According to DFT (r2SCAN), ZrFe4Be8 in I4/mmm has an average volume per atom of 10 Å³/atom.
At the DFT (r2SCAN) level, Sr2C3 in #58 shows an average volume per atom of 17 Å³/atom.
At the DFT (r2SCAN) level, Au2IrO3 in #6 shows an average volume per atom of 14 Å³/atom.
At the r2SCANh level, CuIn2AsSe2 in #119 shows an average volume per atom of 26 Å³/atom.